DFT results

At the HSE level, triclinic ordered AuInTe0.75Se1.25 (space group P1) shows a mixing energy relative to AuInTe2 and AuInSe2 in the I-42m structure of 2.177 meV/atom.